DFT results

Q: What does r²SCAN with a full core hole give for an O atom (neighbours Ga at 1.80 Å (which has 4 O), Ga at 1.81 Å (4 O), Zn at 2.01 Å (4 O)) in a-Ga-Zn-O (cation ratio Ga:Zn = 2:1) (undefected host, quenched structure no. 3, broadening width 1 eV, energies corrected to reproduce the experimental peak in ZnO) (remark: such values missed their lab check; a learned potential made the glass)?
A: The O K-edge XANES onset energy at σ = 0.25 Mb is 532.86 eV, the centre of gravity of the oxygen K-edge X-ray absorption spectrum over 528–548 eV is 538.94 eV, the E$_{peak}$ (O K-edge XAS, peak 1 of 3) is 535.2 eV, the energy of the 2nd of 3 maxima in the oxygen K-edge X-ray absorption spectrum is 537.6 eV and the O K-edge absorption peak energy (3rd of 3 peaks) is 544.3 eV.

Q: What does r²SCAN with half a core hole give for an O atom (neighbours In at 2.10 Å (which has 6 O), In at 2.15 Å (5 O), In at 2.15 Å (6 O), In at 2.34 Å (6 O)) in amorphous In-Zn oxide (In:Zn = 5:1) (defect-free, quenched sample 4, 1 eV broadening, energy scale calibrated to ZnO's measured peak) (remark: such values missed their lab check; a learned potential made the glass)?
A: The O K-edge XANES onset energy at σ = 0.25 Mb is 531.74 eV, the centre of gravity of the oxygen K-edge X-ray absorption spectrum over 528–548 eV is 538.34 eV, the E$_{peak}$ (O K-edge XAS, peak 1 of 2) is 534.2 eV and the energy of the 2nd of 2 maxima in the oxygen K-edge X-ray absorption spectrum is 540.1 eV.

Q: What does r²SCAN with a full core hole give for an O atom (neighbours Ga at 1.95 Å (which has 4 O), Zn at 2.07 Å (3 O), Zn at 2.09 Å (5 O), In at 2.11 Å (4 O); 2.42 Å from the defect) at an O vacancy (charge 0; the missing O was bonded to 1 In, 1 Ga and 1 Zn; nearest metals Ga at 1.6 Å, Zn at 1.8 Å, In at 2.5 Å, Zn at 3.2 Å and Ga at 3.3 Å) in amorphous InGaZnO_x (In/Ga/Zn molar ratio 1/2/1) (spectrum broadened by 1 eV, photon energies calibrated using the experimental ZnO peak) (remark: such values missed their lab check; a learned potential made the glass)?
A: The O K-edge XANES onset energy at σ = 0.25 Mb is 531.18 eV, the centre of gravity of the oxygen K-edge X-ray absorption spectrum over 528–548 eV is 538.57 eV, the E$_{peak}$ (O K-edge XAS, peak 1 of 3) is 531.6 eV, the energy of the 2nd of 3 maxima in the oxygen K-edge X-ray absorption spectrum is 534.8 eV and the O K-edge absorption peak energy (3rd of 3 peaks) is 541.1 eV.

Task: estimate the LAK with a full core hole on r²SCAN geometries result for an O atom (neighbours Ga at 1.91 Å (which has 5 O), Zn at 1.92 Å (5 O), Ga at 2.07 Å (5 O), Zn at 2.13 Å (5 O); 3.68 Å from the defect) at an O vacancy (charge 0; the missing O was bonded to 3 Ga; nearest metals Ga at 1.6 Å, Ga at 1.7 Å, Ga at 2.1 Å, Zn at 2.8 Å and Ga at 3.0 Å) in a-Ga-Zn-O (cation ratio Ga:Zn = 5:1) (spectrum broadened by 1 eV, photon energies calibrated using the experimental ZnO peak) (remark: such values missed their lab check; a learned potential made the glass).
Answer: O K-edge XANES onset energy at σ = 0.25 Mb 531.89 eV, centre of gravity of the oxygen K-edge X-ray absorption spectrum over 528–548 eV 539.08 eV, E$_{peak}$ (O K-edge XAS, peak 1 of 4) 534.5 eV, energy of the 2nd of 4 maxima in the oxygen K-edge X-ray absorption spectrum 536.3 eV, O K-edge absorption peak energy (3rd of 4 peaks) 538.6 eV and location of the 4th of 4 maxima in the O K-edge absorption cross-section 540.3 eV

Q: What does r²SCAN with half a core hole give for an O atom (neighbours Ga at 1.85 Å (which has 4 O), In at 2.06 Å (5 O), In at 2.13 Å (6 O)) in amorphous InGaZnO4 (defect-free, quenched sample 5, 1 eV broadening, energy scale calibrated to ZnO's measured peak) (remark: such values missed their lab check; a learned potential made the glass)?
A: The O K-edge XANES onset energy at σ = 0.25 Mb is 531.89 eV, the centre of gravity of the oxygen K-edge X-ray absorption spectrum over 528–548 eV is 538.81 eV, the E$_{peak}$ (O K-edge XAS, peak 1 of 2) is 534.1 eV and the energy of the 2nd of 2 maxima in the oxygen K-edge X-ray absorption spectrum is 538.2 eV.

Q: What does r²SCAN with half a core hole give for an O atom (of a hydroxyl; neighbours Ga at 2.00 Å (which has 5 O), In at 2.22 Å (6 O), In at 2.32 Å (5 O); H at 0.991 Å; 0.99 Å from the defect) at interstitial H (charge +1; as a hydroxyl; nearest metals Ga at 2.5 Å, Ga at 2.6 Å, In at 2.8 Å, Ga at 2.8 Å and In at 2.9 Å) in a-In-Ga-O (cation ratio In:Ga = 1:5) (spectrum broadened by 1 eV, photon energies calibrated using the experimental ZnO peak) (remark: such values missed their lab check; a learned potential made the glass)?
A: The O K-edge XANES onset energy at σ = 0.25 Mb is 533.84 eV, the centre of gravity of the oxygen K-edge X-ray absorption spectrum over 528–548 eV is 540.33 eV, the E$_{peak}$ (O K-edge XAS, peak 1 of 2) is 535.3 eV and the energy of the 2nd of 2 maxima in the oxygen K-edge X-ray absorption spectrum is 540.2 eV.

Task: estimate the r²SCAN with half a core hole result for an O atom (neighbours In at 2.10 Å (which has 6 O), In at 2.13 Å (6 O), In at 2.18 Å (5 O), In at 2.39 Å (4 O); 3.07 Å from the defect) at an O vacancy (charge 0; the missing O was bonded to 4 In; nearest metals In at 1.9 Å, In at 2.2 Å, In at 2.3 Å, In at 2.7 Å and In at 3.9 Å) in amorphous InGaZnO_x (In/Ga/Zn molar ratio 4/1/1) (spectrum broadened by 1 eV, photon energies calibrated using the experimental ZnO peak) (remark: such values missed their lab check; a learned potential made the glass).
Answer: O K-edge XANES onset energy at σ = 0.25 Mb 530.31 eV, centre of gravity of the oxygen K-edge X-ray absorption spectrum over 528–548 eV 538.11 eV and energy position E$_{max}$ of the only O K-edge XAS maximum 538.7 eV

Q: What does LAK with a full core hole on r²SCAN geometries give for an O atom (neighbours Zn at 1.97 Å (which has 4 O), Zn at 2.04 Å (4 O), In at 2.09 Å (5 O), In at 2.33 Å (6 O); 2.45 Å from the defect) at an O vacancy (charge 0; the missing O was bonded to 1 Ga and 3 Zn; nearest metals Ga at 1.4 Å, Zn at 1.7 Å, Zn at 1.8 Å, Zn at 2.5 Å and Zn at 3.5 Å) in amorphous InGaZnO_x (In/Ga/Zn molar ratio 1/3/6) (spectrum broadened by 1 eV, photon energies calibrated using the experimental ZnO peak) (remark: such values missed their lab check; a learned potential made the glass)?
A: The O K-edge XANES onset energy at σ = 0.25 Mb is 531.49 eV, the centre of gravity of the oxygen K-edge X-ray absorption spectrum over 528–548 eV is 538.43 eV, the E$_{peak}$ (O K-edge XAS, peak 1 of 3) is 533.2 eV, the energy of the 2nd of 3 maxima in the oxygen K-edge X-ray absorption spectrum is 538.8 eV and the O K-edge absorption peak energy (3rd of 3 peaks) is 541.4 eV.

Q: What does r²SCAN with half a core hole give for an O atom (neighbours Ga at 1.80 Å (which has 4 O), Ga at 1.88 Å (4 O), In at 2.13 Å (5 O); 1.42 Å from the defect) at an O vacancy (charge +2; the missing O was bonded to 1 In and 2 Ga; nearest metals Ga at 1.7 Å, Ga at 1.9 Å, In at 2.2 Å, In at 3.2 Å and Ga at 3.5 Å) in amorphous In-Ga oxide (In:Ga = 1:2) (1 eV broadening, energy scale calibrated to ZnO's measured peak) (remark: such values missed their lab check; a learned potential made the glass)?
A: The O K-edge XANES onset energy at σ = 0.25 Mb is 532.37 eV, the centre of gravity of the oxygen K-edge X-ray absorption spectrum over 528–548 eV is 539.19 eV, the E$_{peak}$ (O K-edge XAS, peak 1 of 2) is 534.7 eV and the energy of the 2nd of 2 maxima in the oxygen K-edge X-ray absorption spectrum is 539.6 eV.

Q: What does r²SCAN with half a core hole give for an O atom (neighbours Ga at 2.00 Å (which has 5 O), In at 2.09 Å (5 O), In at 2.16 Å (6 O), In at 2.44 Å (7 O)) in amorphous In-Ga oxide (In:Ga = 2:1) (defect-free, quenched sample 2, 1 eV broadening, energy scale calibrated to ZnO's measured peak) (remark: such values missed their lab check; a learned potential made the glass)?
A: The O K-edge XANES onset energy at σ = 0.25 Mb is 531.48 eV, the centre of gravity of the oxygen K-edge X-ray absorption spectrum over 528–548 eV is 538.85 eV, the E$_{peak}$ (O K-edge XAS, peak 1 of 3) is 533.6 eV, the energy of the 2nd of 3 maxima in the oxygen K-edge X-ray absorption spectrum is 539.6 eV and the O K-edge absorption peak energy (3rd of 3 peaks) is 545.0 eV.

Task: estimate the r²SCAN with a full core hole result for an O atom (neighbours Ga at 1.84 Å (which has 4 O), Zn at 1.88 Å (4 O), Zn at 1.90 Å (4 O)) in a-Ga-Zn-O (cation ratio Ga:Zn = 1:2) (undefected host, quenched structure no. 5, broadening width 1 eV, energies corrected to reproduce the experimental peak in ZnO) (remark: such values missed their lab check; a learned potential made the glass).
Answer: O K-edge XANES onset energy at σ = 0.25 Mb 532.32 eV, centre of gravity of the oxygen K-edge X-ray absorption spectrum over 528–548 eV 538.61 eV, E$_{peak}$ (O K-edge XAS, peak 1 of 4) 534.4 eV, energy of the 2nd of 4 maxima in the oxygen K-edge X-ray absorption spectrum 537.0 eV, O K-edge absorption peak energy (3rd of 4 peaks) 539.9 eV and location of the 4th of 4 maxima in the O K-edge absorption cross-section 546.4 eV

Task: estimate the r²SCAN with a full core hole result for an O atom (neighbours Zn at 1.95 Å (which has 4 O), Zn at 1.97 Å (4 O), Zn at 2.00 Å (4 O), Zn at 2.14 Å (4 O)) in amorphous Ga-Zn oxide (Ga:Zn = 1:5) (defect-free, quenched sample 5, 1 eV broadening, energy scale calibrated to ZnO's measured peak) (remark: such values missed their lab check; a learned potential made the glass).
Answer: O K-edge XANES onset energy at σ = 0.25 Mb 531.86 eV, centre of gravity of the oxygen K-edge X-ray absorption spectrum over 528–548 eV 538.55 eV, E$_{peak}$ (O K-edge XAS, peak 1 of 4) 533.8 eV, energy of the 2nd of 4 maxima in the oxygen K-edge X-ray absorption spectrum 537.6 eV, O K-edge absorption peak energy (3rd of 4 peaks) 541.1 eV and location of the 4th of 4 maxima in the O K-edge absorption cross-section 543.1 eV

Task: estimate the LAK with a full core hole on r²SCAN geometries result for an O atom (neighbours Ga at 1.86 Å (which has 4 O), Ga at 1.96 Å (5 O), In at 2.24 Å (6 O), Ga at 2.33 Å (5 O)) in amorphous InGaZnO_x (In/Ga/Zn molar ratio 2/1/3) (undefected host, quenched structure no. 1, broadening width 1 eV, energies corrected to reproduce the experimental peak in ZnO) (remark: such values missed their lab check; a learned potential made the glass).
Answer: O K-edge XANES onset energy at σ = 0.25 Mb 532.50 eV, centre of gravity of the oxygen K-edge X-ray absorption spectrum over 528–548 eV 538.43 eV, E$_{peak}$ (O K-edge XAS, peak 1 of 2) 534.4 eV and energy of the 2nd of 2 maxima in the oxygen K-edge X-ray absorption spectrum 540.5 eV

Task: estimate the LAK with a full core hole on r²SCAN geometries result for an O atom (neighbours Ga at 1.86 Å (which has 4 O), Ga at 1.87 Å (4 O), In at 2.18 Å (5 O)) in amorphous InGaZnO_x (In/Ga/Zn molar ratio 1/4/1) (undefected host, quenched structure no. 3, broadening width 1 eV, energies corrected to reproduce the experimental peak in ZnO) (remark: such values missed their lab check; a learned potential made the glass).
Answer: O K-edge XANES onset energy at σ = 0.25 Mb 532.80 eV, centre of gravity of the oxygen K-edge X-ray absorption spectrum over 528–548 eV 538.69 eV, E$_{peak}$ (O K-edge XAS, peak 1 of 3) 534.4 eV, energy of the 2nd of 3 maxima in the oxygen K-edge X-ray absorption spectrum 536.1 eV and O K-edge absorption peak energy (3rd of 3 peaks) 546.0 eV

Task: estimate the r²SCAN with half a core hole result for an O atom (neighbours Zn at 1.91 Å (which has 4 O), Zn at 2.01 Å (5 O), Zn at 2.06 Å (4 O), In at 2.12 Å (6 O)) in a-In-Zn-O (cation ratio In:Zn = 1:2) (undefected host, quenched structure no. 7, broadening width 1 eV, energies corrected to reproduce the experimental peak in ZnO) (remark: such values missed their lab check; a learned potential made the glass).
Answer: O K-edge XANES onset energy at σ = 0.25 Mb 531.69 eV, centre of gravity of the oxygen K-edge X-ray absorption spectrum over 528–548 eV 539.04 eV, E$_{peak}$ (O K-edge XAS, peak 1 of 3) 533.4 eV, energy of the 2nd of 3 maxima in the oxygen K-edge X-ray absorption spectrum 537.3 eV and O K-edge absorption peak energy (3rd of 3 peaks) 546.6 eV